Calculated properties

r2SCAN meta-GGA predicts that ordered Cd0.75Zn0.25S in R3m has a static k value of 9.2.
DFT (PBEsol) predicts that MoYN3 in Ama2 (remark: doubtful) has a static k value of 25.7.
r²SCAN+D3(BJ)-ATM predicts that AlSc2YN4 in R-3m has a static k value of 41.8.
r2SCAN meta-GGA predicts that Zn2PbCs2Se4 in C2/m (at the lattice parameters of Cs2PbZn2S4) has a static k value of 13.7.
DFT (PBEsol) gives ordered Cs0.5Rb0.5Cl in P4/mmm a static k value of 8.2.
DFT (PBEsol) gives ScGaAl2N4 in P4mm (remark: doubtful) a static k value of 45.3.
DFT-LDA gives ReRb3O4 in I-42m (at the lattice parameters of Cs3ReO4) a static k value of 12.8.
DFT (PBEsol) gives MgCaSrAsSb in Cmc2_1 (remark: doubtful) a static k value of 16.5.
r²SCAN+D3(BJ)-ATM predicts that CuK4CsO2Se in P4/mmm (-1.5% uniaxial strain parallel to [001]) has a static k value of 7.7.
DFT (PBEsol) gives Ca2RbCl5 in Immm (external pressure of 1.5 GPa) a static k value of 7.6.
r2SCAN meta-GGA predicts that zinc blende ZnS (+1% uniaxial strain parallel to [001]) has a static k value of 8.6. As measured, unstrained ZnS (sphalerite, F-43m) has a static permittivity of 8.3 (at 10^12 Hz).
DFT (PBEsol) predicts that In2BaTeSe3 in C2 (-2% (100) biaxial strain) has a static k value of 12.7.
DFT (PBEsol) predicts that BiTlNa2I6 in R3 has a static k value of 12.6.
r2SCAN meta-GGA predicts that double perovskite TaLa2NaO6 (+1% uniaxial strain parallel to [100]) has a static k value of 27.3.
r2SCAN meta-GGA gives magnesium metastannate (MgSnO3) in C2/m a static k value of 11.6. Experimentally, MgSnO3 (phase not stated) has a static permittivity of 33 (ceramic, 293 K, at 1 MHz).
r2SCAN meta-GGA gives BaSr2MgTe4 in Cmmm a static k value of 15.7.
DFT (PBEsol) gives FrAu3S2 in C2/m a static k value of 8.7.
r²SCAN+D3(BJ)-ATM predicts that K6OTe2 in Fm-3m has a static k value of 8.1.
DFT (PBEsol) gives SrBaNaO6I in R3 a static k value of 8.5.
r²SCAN+D3(BJ) gives barium metaantimonate (BaSb2O6) in C2/m a static k value of 10.2.
DFT-LDA predicts that Li2H4O2BrI in Pmm2 (-0.5% uniaxial strain parallel to [001]) has a static k value of 11.6.
DFT (PBEsol) predicts that Ca2Sr4P3At3 in C2/m has a static k value of 12.6.
DFT (PBEsol) gives anti-K2NiF4-type Bi2Ca4O (remark: doubtful) a static k value of 33.4.
r2SCAN meta-GGA gives Ga2MgSe2Te2 in C2 a static k value of 9.6.
DFT (PBEsol) predicts that Zn2Cd2Mg2Se5S in C2 (remark: doubtful) has a static k value of 9.4.
r2SCAN meta-GGA predicts that RbPtO6Cl in P312 (+1% uniaxial strain along [0001]) has a static k value of 8.4.
DFT (PBEsol) gives ordered Si0.5Ge0.5 in P2_1 (remark: doubtful) a static k value of 29.3.
r²SCAN+D3(BJ) gives dolomite-type MgSrC2O6 (+1% (0001) biaxial strain) a static k value of 9.0.
r2SCAN meta-GGA predicts that AlCsS2 in C2/c (+1.6% uniaxial strain parallel to [010]) has a static k value of 7.1.
DFT (PBEsol) predicts that TlYSSe in P-6m2 (-3.6% uniaxial strain parallel to [0001]) has a static k value of 20.1.
DFT (PBEsol) predicts that calcium disulphide (CaS2) in I4/mcm has a static k value of 11.3.
DFT (PBEsol) gives SrHe2TiF6 in Fm-3m a static k value of 6.0.